Simulation summary

Within r2SCAN+rVV10, GaAlSb2 [P-4m2] is found to have a crystallographic density Dx of 4.90 g cm⁻³, an energy relative to competing phases of 4 meV atom⁻¹ and an atomisation energy per atom of 3.31 eV atom⁻¹.